Simulation summary

pristine NiAl(110), surface Al atom (bonded to 6 Ni and 4 Al, and to F of the adsorbate; 0.1 Å above the adsorbate-free surface's top heavy atom; Al-Ni 2.46 to 2.65 Å, Al-Al 2.75 to 2.99 Å, Al-adsorbate F 1.87 Å; one of 2 alike) beside reacted SF6 (split into F3S (on Ni) and 3 × F (on Al)), adsorbate coverage of 1.08 per nm² | RPBE ΔSCF on r2SCAN+rVV10 geometries (remark: its lab check passed, but had no case like this; other products may be lower) | Al 2p3/2 core-level shift with respect to the substrate line 0.45 eV
the gas-phase reaction Zr(tBu)(OMe)3 → ZrH(OMe)3 + Me2C=CH2 | PBE0-D3(BJ) (remark: not checked against measurements) | ΔH‡_298K for a single step 135.5 kJ/mol | one-step entropy change on activation at 298 K and 1 bar -5 J/(mol K)
clean (110) surface of Mo, reaction BH3 → BH2* + H* (dissociative adsorption), periodic surface cell, 1.12 nm² | transition-state theory on RPBE//r2SCAN+rVV10 (remark: r2SCAN+rVV10 missed its lab check on barriers) | log10 of the rate constant in s⁻¹ from the adsorbed state at 100 °C 9.6 | log10 of the rate constant in s⁻¹ from the adsorbed state at 200 °C 10.5 | log10 of the rate constant in s⁻¹ from the adsorbed state at 300 °C 11.1 | log10 of the rate constant in s⁻¹ from the adsorbed state at 400 °C 11.5
amorphous InGaZnO_x (In/Ga/Zn molar ratio 1/3/6), O atom (bonded to 1 Ga and 2 Zn; to 1 Ga and 3 Zn without the defect; 2.85 Å from the defect) at interstitial H (charge +1; as a hydroxyl; nearest metals Ga at 2.4 Å, Zn at 2.6 Å, Zn at 2.7 Å, Zn at 2.8 Å and Ga at 3.2 Å) | LAK on r2SCAN geometries (remark: such values missed their lab check; a learned potential made the glass) | ¹⁷O NMR quadrupolar coupling parameter C_Q 4.40 MHz
the aqueous conversion of [TeO2(HO2)(OH)3]²⁻ (octahedral, singlet, ligand bound by 1 O, protonated at O) to [TeO3(HO2)(OH)]²⁻ (trigonal bipyramidal, singlet, ligand bound by 1 O, protonated at O), balanced by liquid water; ligand, in any protonation state: peroxide | LC-ωPBE-D3(BJ)/SMD//B3LYP-D4 with no outer waters (remark: not checked against measurements) | standard ΔG at 25 °C 11.0 kJ/mol
an O vacancy near the interface of amorphous SiO2 on amorphous InGaZnO4 (model 2), 2.3 Å into the amorphous InGaZnO4 from interface 1 | TASK (remark: one site in one model; one charge is only metastable; the glass itself may hold the carrier; the defect moves or rebonds away from this site; includes a wider rearrangement of the stack; an unsure charge correction; a lower structure may be missing; the same calculation in HSE06 missed its lab check) | (+2/0) charge transition level above the VBM of amorphous InGaZnO$_4$ 2.64 eV
InGaZnO4 [P2/m], Tc on Ga's site, Ga and Zn ordered in rows, charge +3, spin 1/2, about Cs symmetry, nucleus: Tc with 5 O at 1.76 to 2.11 Å, part of the defect and with the most spin | HSE06 (remark: not checked against measurements) | quadrupole coupling eQVzz/h of ⁹⁹Tc 37.4 MHz | asymmetry of the EFG tensor 0.61
periodically repeated stack of (001)-oriented TiO$_2$ and ZrO$_2$ layers on a common anatase lattice, 3 and 1 cation planes in turn, stress-free, space group C2, the ideal anatase cell's axes a ≤ b, single domain at 0 K and fixed strain | PBEsol (remark: the same calculation in r2SCAN+rVV10 missed its lab check; the cell is polar, so this may be a frozen ferroelectric's response) | out-of-plane dielectric constant between fields of ±1 MV/cm 25.2 | dielectric polarisation induced along the layer normal by a 1 MV cm⁻¹ field 2.14 μC cm⁻² | dielectric energy density under a field of 1 MV/cm applied normal to the layers 1.08 J/cm³
Cu-doped (21$\bar{3}$1) twin boundary in hcp Ru, areal solute density 1.07 atoms/nm² | PBEsol (remark: the same calculation in r2SCAN missed its lab check) | energy change on moving the solute from its most stable bulk Ru site to the most stable segregation site (negative if bound) -0.74 eV
an O vacancy near the interface of amorphous Al2O3 on amorphous In3GaZn2O8, 1.4 Å into the amorphous In3GaZn2O8 from interface 2, at a site bonded to 1 Ga + 2 In + 1 Zn | HSE06 (remark: one site in one model; one charge is only metastable; the glass itself may hold the carrier; not converged with the cell's size; a lower structure may be missing; this method missed its lab check; includes rebonding) | vertical transition level relative to the a-In$_3$GaZn$_2$O$_8$ valence band maximum, q = +1 → +2 0.69 eV | relaxation energy after the vertical transition from charge +1 to +2 1.85 eV | ΔQ = (Σ m$_i$ ΔR_i²)^½ between charge states +2 and +1 25.4 amu^½ Å
GeSi$_3$ [P$\bar{4}$m2], substitutional Cu impurity at the Si site (Cu$_\text{Si}$), ordered alloy, 2g site coordinated by 2 Si and 2 Ge (mean distance 2.38 Å), growth conditions minimizing the formation energy, μ_Cu = -0.1 eV and μ_Si = 0 eV referenced to the elemental phases | r2SCAN with HSE06 band edges (remark: not checked against measurements) | energy of formation for net charge 0 with the electron chemical potential at the VBM 2.54 eV | energy of formation for net charge -1 with the electron chemical potential at the VBM 2.86 eV | energy of formation for net charge -2 with the electron chemical potential at the VBM 3.74 eV | formation energy with the Fermi level at midgap 2.40 eV
adsorbed C$_2$H$_4$ on Si-terminated tetragonal MoSi$_2$(112) | rev-vdW-DF2 (remark: this method missed its lab check on binding energies) | ΔG$_{ads}$ (harmonic approximation, 200 °C, 10 Pa) -0.04 eV | ΔG$_{ads}$ (harmonic approximation, 300 °C, 10 Pa) 0.22 eV | ΔG$_{ads}$ (harmonic approximation, 400 °C, 10 Pa) 0.47 eV
gaseous CoOI2⁺, quintet, rearranged, cation of: diiodooxocobalt | ωB97X-D3(BJ) | harm. freq. (mode 1/6, ascending) 108 1/cm | harm. freq. (mode 2/6, ascending) 113 1/cm | harm. freq. (mode 3/6, ascending) 161 1/cm | harm. freq. (mode 4/6, ascending) 242 1/cm | harm. freq. (mode 5/6, ascending) 537 1/cm | harm. freq. (mode 6/6, ascending) 704 1/cm
tetragonal (P42/nmc) HfO$_2$ co-doped with Y on 12.5% and Ti on 6.25% of the cation sites, with compensating vacancies on 3.12% of the O sites, fully relaxed, single Hf$_{26}$Y$_4$Ti$_2$O$_{62}$ SQS | r2SCAN+rVV10 (remark: the tetragonal cell is distorted, and is tetragonal only on average) | effective coordination number of Y 7.7 | mean bond length around Y 2.315 Å | effective coordination number of Hf 6.7 | mean bond length around Hf 2.135 Å | effective coordination number of Ti 4.6 | mean bond length around Ti 1.910 Å
adsorbate-free Cu(100) surface, ordered monolayer of the alkyne C14H26 (R-C≡CH → RCC* + ½ H2, R = dodecyl), surface density 3.94 molecules per nm², 1 in each cell | BEEF-vdW on rev-vdW-DF2 geometries (remark: not checked against measurements) | ΔE$_{rxn}$ per molecule (vs uncoated surface + gas, negative if favourable) -1.26 eV | φ (uncoated substrate) 4.77 eV
cesium-I | r2SCAN + Boltzmann transport with electron-phonon scattering | ρ$_{ph}$(295 K) 9.32 micro-ohm cm | EMFP at 295 K (ρλ product / phonon-limited resistivity) 33.7 nm
Sc-doped, O-deficient tetragonal ZrO$_2$ (P42/nmc) with Sc on 6.25% of cation sites and compensating vacancies on 1.56% of O sites, ε$_{xx}$ = ε$_{yy}$ = -2% referred to the polar phase's (001) plane, this phase's own lowest-energy orientation, one SQS realization, Zr$_{30}$Sc$_2$O$_{63}$ | LDA (remark: not checked against measurements) | shortest pseudocubic lattice parameter 4.915 Å | intermediate pseudocubic lattice parameter 5.057 Å | length of the longest pseudocubic cell edge 5.097 Å
gaseous AlH2(nBu), name: butyldihydridoaluminium | r2SCAN-D4//ωB97X-D3(BJ) (remark: this method's mean absolute error is over its lab check's limit) | VIE 9.20 eV
h-boron nitride [P6$_3$/mmc], substitutional As impurity at the B site (As$_\text{B}$), Δμ$_i$ = 0 for all elements, relative to the elemental phases | r2SCAN+rVV10 with HSE06 band edges (remark: not converged with the cell's size; not checked against measurements) | formation energy with the Fermi level at midgap 5.15 eV | thermodynamically stable charge state at E$_F$ = E$_{VBM}$ + E$_g$/2 0.00 e
vacuum-separated Hf$_{0.5}$Zr$_{0.5}$O$_2$ (101) slab containing 5 cation layers and constructed from the monoclinic structure (space group P21/c), layered order with Hf and Zr each on every other plane, no surface passivation | r2SCAN+rVV10 (remark: not checked against measurements) | surface stress f along the 5.21 Å cell axis (f > 0 for tension) 1.80 N/m | surface stress f$_⊥$ (perpendicular to the 5.21 Å cell edge, positive for tension) 0.95 N/m | absolute in-plane shear surface stress parallel to the 5.21 Å cell edge 0.75 N/m
clean InP(110) surface, reaction AsH3(g) → AsH2* + H* (dissociative adsorption; AsH2 goes to the In atom and H to the P atom) at two top atoms that surface each other across a trough (bare In and bare P), slab area 1.47 nm² per cell | RPBE//r2SCAN+rVV10 (remark: r2SCAN+rVV10 missed its lab check on barriers) | barrier height ΔE‡ referenced to the adsorbed reactant state 0.33 eV | transition-state energy relative to the separated reactants 0.24 eV | E$_a$,rev 0.44 eV
gas-phase reaction GaCl(NH2)2 → GaCl(NH2) + NH2 | a collision-limit estimate on ωB97M(2)//PBE0-D3(BJ) (remark: not checked against measurements) | log10 of the upper-bound first-order rate constant (s⁻¹) in the high-pressure limit at 200 °C -22.9 | log10 of the upper-bound first-order rate constant (s⁻¹) in the high-pressure limit at 300 °C -15.7 | log10 of the upper-bound first-order rate constant (s⁻¹) in the high-pressure limit at 400 °C -10.7
amorphous In-Ga-Zn oxide (In:Ga:Zn = 1:3:2), Zn atom (bonded to 4 O at 1.96 to 2.02 Å), defect-free, quenched sample 2 | LAK on r2SCAN geometries (remark: such values missed their lab check; a learned potential made the glass) | C_Q(⁶⁷Zn) 13.4 MHz
W(110) (clean surface), reaction [CH3O3S]* + Hf(NMe2)4 → NMe2* + [CH3O3S]Hf(NMe2)3* (Hf(NMe2)4 = tetrakis(dimethylamido)hafnium) at a full inhibitor layer of methanesulfonic acid (bound by MeSO3H → CH3SO3* + ½ H2; 6.1 per nm²), less one molecule per cell,, simulation cell cross-section 1.48 nm² | r2SCAN+rVV10 (remark: not checked against measurements) | E(adsorbed products) − E(separated reactants) 0.58 eV
diamond cubic Si [Fd-3m], C on Si's site next to In on Si's site, charge -1, atom: In with 1 C at 2.31 Å and 3 Si at 2.56 Å, part of the defect | HSE06 ΔSCF on r2SCAN geometries (remark: such values missed their lab check, which had only other elements; one k-point can split like atoms by about 0.3 eV) | In 3d BE shift referenced to the indium-on-silicon defect with charge -1 0.37 eV
amorphous InGaZnO_x (In/Ga/Zn molar ratio 5/1/3), In atom (with a share of the trapped electrons; neighbours O at 2.17, 2.21 and 2.30 Å; nearest metal In at 2.94 Å; 1.35 Å from the defect) at an O vacancy (charge 0; the missing O was bonded to 2 In and 1 Zn; nearest metals In at 1.4 Å, In at 2.1 Å, Zn at 2.2 Å, In at 3.2 Å and Zn at 3.3 Å) | HSE06 on r2SCAN geometries (remark: such values missed their lab check, which had only other elements; a learned potential made the glass) | quadrupole coupling constant C_Q of ¹¹⁵In 204 MHz | asymmetry η$_Q$ of the quadrupole coupling tensor 0.62
CH3CC adsorbed on Rh(111) | optB88-vdW//rev-vdW-DF2 (remark: the same calculation in rev-vdW-DF2 missed its lab check) | E$_f$ (vs. CH$_4$(g), H$_2$(g)) 2.92 eV
gas-phase dissociation TeH(OEt) → Te(OEt) + H | CCSD(T)//ωB97X-D3(BJ) (remark: not checked against measurements) | bond dissociation energy at 0 K 2.64 eV
single gas-phase pair of neutral F and Sb atoms, lowest-lying state found, measured from the free-atom dissociation limit | scalar-relativistic r2SCAN (remark: not checked against measurements) | interatomic potential at 0.5 Å 915.0 eV | interatomic potential at 0.6 Å 513.7 eV | interatomic potential at 0.7 Å 305.9 eV | interatomic potential at 0.8 Å 191.7 eV | interatomic potential at 0.9 Å 122.6 eV | interatomic potential at 1 Å 74.57 eV
amorphous InGaZnO_x (In/Ga/Zn molar ratio 4/2/3), In atom (bonded to 6 O; 3.20 Å from the defect) at interstitial H (charge -1; as a hydroxyl; nearest metals Zn at 2.3 Å, Zn at 2.3 Å, Zn at 2.5 Å, In at 2.7 Å and In at 3.1 Å) | r²SCAN (remark: such values missed their lab check, which had only other elements; a learned potential made the glass; it may ionize in a larger cell; metals trap two of the electrons, and in HSE06 such forms are almost never as stable as charge +1) | quadrupole coupling constant C_Q of ¹¹⁵In 133 MHz | asymmetry η$_Q$ of the quadrupole coupling tensor 0.35
TaP [I41md], free-standing 1.71 nm thick (001) film, 12 atomic layers, unlike faces with the top one Ta-terminated, 300 K, current along the more conductive in-plane <100> axis | r²SCAN (remark: not checked against measurements; magnetic here, unlike the bulk, perhaps spuriously; functionals differ widely on its moments) | ballistic-limit G/W (chemical potential shift Δμ = -0.2 eV) 9.55 G₀/nm | ballistic-limit G/W (chemical potential shift Δμ = -0.1 eV) 8.17 G₀/nm | ballistic-limit G/W (chemical potential shift Δμ = +0.1 eV) 5.92 G₀/nm | ballistic-limit G/W (chemical potential shift Δμ = +0.2 eV) 5.26 G₀/nm
1.3×10²¹ cm⁻³ As-doped SiC (polytype 4H, P63mc, Si-site dopant fraction 2.78%), neutral dopant in a periodic supercell, quasi-cubic site with 4 C neighbors, undoped r2SCAN lattice parameters, 3m site symmetry, without SOC | TASK on r2SCAN geometries (remark: the same calculation in HSE06 missed its lab check; another form is close in energy, and other methods may prefer it) | theoretical electron-induced band gap change in the pristine host (jellium model, equal carrier density) -0.035 eV | optical mass of the pristine host at the same free-electron density with compensating jellium 0.427 m_e | unscreened ħω_p (undoped host, same electron count, jellium background) 2.08 eV